Computed values

beryllium zinc telluride (BeZn₃Te₄) (P-43m), (111) in-plane biaxial strain of -0.75% / PBEsol+D3(BJ) (remark: without LO-TO splitting) / highest zone-center phonon: 463 cm⁻¹
MgCd₂S₂Te (Imm2) / DFT (PBEsol) (remark: without LO-TO splitting) / highest zone-center phonon: 340 cm⁻¹